Computed values

HSE06 on r2SCAN+rVV10 geometries predicts that HfO2 in the monoclinic P21/c structure, La content 6.25% of cation sites, oxygen-vacancy content 1.56% compensating and 1.56% uncompensated, per oxygen site (stress-free, one quasi-random Hf30La2O62 cell) (remark: not checked against measurements) has an energy relative to the polar Pca21 phase of -40.8 meV per formula unit. HSE gives the gold-lithium pair (Au_Si–Li_i) in Si (charge +1, spin 3/2, about C3v symmetry, nucleus: Si with 4 Si at 2.34 to 2.35 Å, 6.08 Å from the atom with the most spin, mean of 3 alike) (remark: the ground state is unsure; the isotropic part lacks core polarization) an isotropic ²⁹Si hyperfine coupling a of -3.88 MHz and an axial ²⁹Si hyperfine coupling b (A∥ = a + 2b) of -1.51 MHz. HSE06-D3(BJ)//r2SCAN+rVV10 gives the reaction O-Fe(C5H5)* + H2S → O-Fe(SH)* + CpH (co-reactant's ligand exchange; following O-H* + FeCp2 → O-Fe(C5H5)* + CpH; the grafted Fe is bonded to one O and one OH of the surface) on α-cristobalite SiO2(101) with 4.9 single silanols per nm² (1.63 nm² cell) (remark: r2SCAN+rVV10 missed its lab check on barriers) an activation barrier (from the adsorbed state) of 0.54 eV, a transition-state energy (relative to the separated reactants) of -0.02 eV, a reverse barrier (from the adsorbed products) of 0.73 eV and an overall barrier (largest rise from any state to a later one, desorption included) of 0.79 eV. LAK on r2SCAN geometries gives a Zn atom (bonded to 4 O; 2.52 Å from the defect) at an O vacancy (charge +2; the missing O was bonded to 1 In and 3 Zn; nearest metals Zn at 2.4 Å, In at 2.4 Å, Zn at 2.5 Å, Zn at 2.7 Å and Zn at 2.9 Å) in amorphous In-Zn-O with In:Zn = 1:3 (remark: such values missed their lab check; a learned potential made the glass) a quadrupole coupling C_Q of ⁶⁷Zn of 26.7 MHz. RPBE gives an individual platinum atom adsorbed on the (110) surface of copper under an equibiaxial compressive strain of 1.5% (remark: not checked against measurements) a hopping diffusion barrier in the easiest direction of 0.453 eV, a hopping diffusion barrier in the second easiest direction of 1.739 eV and a barrier for exchange with a surface atom of 0.230 eV. DD-r2SCAN predicts that cobalt incorporated on the gallium sublattice in β-Ga2O3 (on the Ga site with 6 O neighbours at a mean 2.00 Å, net spin 2 μB at charge 0 and 3 μB at charge -1, in a metastable form at charge 0) (remark: a lower electronic state was found; such values missed their lab check) has a vertical emission energy if radiative (electron capture at charge 0) of 1.77 eV and a vertical photoionization energy (electron release from charge -1) of 4.17 eV. PBEsol with spin-orbit coupling predicts that GaInS3 quintuple layer of α-In2Se3 type (S-In-S-Ga-S from the top) (the polar form is the one with its fourfold metal below, in the reversed form with its fourfold metal above, on the polar form's lattice) (remark: not checked against measurements) has a valence band maximum relative to the vacuum above (at 0.40 of the way from Γ to M) of -5.697 eV and a conduction band minimum relative to the vacuum above (at Γ) of -4.114 eV. RPBE//rev-vdW-DF2 gives adsorbed BH2 on Rh(100) (remark: the same calculation in rev-vdW-DF2 missed its lab check) a formation energy (against BH3(g) and H2(g)) of -2.23 eV. DD-r2SCAN + one-dimensional multiphonon theory with HSE06 coupling predicts that the silicon-hydrogen pair (Si_N–H_i) in beta-Si3N4 (on the N site with 3 Si neighbours at a mean 1.73 Å, net spin 0 μB at charge +2 and 1 μB at charge +1, in a metastable form at charge +1) (remark: one charge is never the lowest (negative U); the pair isn't bound at some charges; other routes probably dominate; depends on where the coupling is taken; such values missed their lab check badly, and real capture can be far faster) has a direct multiphonon capture cross-section at 300 K (electron capture at charge +2) of 2.4e-24 cm². HSE06 ΔSCF on r2SCAN geometries predicts that the nearest metal to an H on metal at interstitial H (charge -1) in amorphous In-Ga oxide (In:Ga = 3:1) (remark: not checked against measurements; a learned potential made the glass; some sites include a lasting rearrangement of the glass; most sites probably have a lower form) has a scatter (1σ) of the core-level Ga 2p binding-energy shift (over 8 sites where that is Ga) of 0.22 eV. HSE06 on r2SCAN geometries predicts that an O vacancy holding one H (charge 0; as H on metal; the missing O was bonded to 3 Ga and 1 Zn; nearest metals Ga at 1.7 Å, Ga at 1.9 Å, Ga at 2.5 Å, Zn at 2.7 Å and Ga at 3.6 Å) in amorphous In-Ga-Zn oxide (In:Ga:Zn = 1:4:1) (remark: not checked against measurements; a learned potential made the glass; it may ionize in a larger cell; this form is never the stable one in HSE06) has a standard deviation of the whole ESR pattern from In, Ga and H hyperfine splittings of 691.9 mT, a standard deviation of the whole ESR pattern from In, Ga and H hyperfine splittings (without the nucleus that adds most) of 22.8 mT and a participation ratio of the spin (as a share of a cell of about 170 atoms) of 0.028. binary-encounter-Bethe (BEB) theory on G0W0 levels//ωB97X-D3(BJ) gives gaseous VO2Br (name: bromodioxovanadium) (remark: not checked against measurements) a total electron-impact ionization cross section at 12 eV of 0.156 Å², a total electron-impact ionization cross section at 15 eV of 1.39 Å², a total electron-impact ionization cross section at 20 eV of 3.78 Å², a total electron-impact ionization cross section at 30 eV of 6.89 Å², a total electron-impact ionization cross section at 50 eV of 9.53 Å² and a total electron-impact ionization cross section at 70 eV of 10.2 Å². PBEsol on HSE06 geometries gives the magnesium-copper pair (Mg_Al–Cu_i) in sapphire (Al2O3) (charge -1, spin 1/2, about C3 symmetry, nucleus: O with 4 Al at 1.85 to 1.98 Å, 3.39 Å from the atom with the most spin, mean of 3 alike) (remark: this charge is never the stable one) an isotropic ¹⁷O hyperfine coupling a of -12.6 MHz, an axial ¹⁷O hyperfine coupling b (A∥ = a + 2b) of -0.35 MHz, a quadrupole coupling eQVzz/h of ¹⁷O of 2.44 MHz and a net spin on the atom (in its Voronoi cell) of 0.005 electrons. r2SCAN+rVV10 on rev-vdW-DF2 geometries predicts that an ordered monolayer of the phosphonic acid C18H39O3P (R-PO(OH)2 → RPO3H* + H*, R = octadecyl, H* on a surface anion) on bare hexagonal La2O3(0001) (3.74 molecules per nm², 2 per cell) (remark: not checked against measurements; protons moved, so the layer isn't quite the equation's product; includes a rearrangement of the surface) has a reaction energy per molecule (from the uncoated surface and the gas, negative if favourable) of -5.27 eV. r2SCAN+rVV10 gives the reaction Si-O + H2S → Si-SH + H-O of one molecule with one Si-O bond in carbon-doped oxide (SiCOH) with one CH3 per Si (amorphous Si22C22O33H66 model) (at one 1.62 Å bond picked as typical, with the attacked Si bonded to 3 O and 1 C, and the leaving O to 2 Si at an angle of 148° to the bond, at the transition state) (remark: the glass is a bond-switching model) a distance from the attacked Si to the leaving O of 1.90 Å, a distance from the attacked Si to the molecule's S of 2.43 Å, a distance from the molecule's S to the transferred H of 2.45 Å and a distance from the leaving O to the transferred H of 0.99 Å. RPBE-D3//r2SCAN+rVV10 predicts that C2H4 on the chlorinated monoclinic HfO2(-111) slab, terminal Cl at 2.3 nm⁻² and bridging Cl at 6.9 nm⁻² (coverage 0.76 per nm², intact) (remark: not checked against measurements) has an adsorption energy (negative if bound) of -0.26 eV.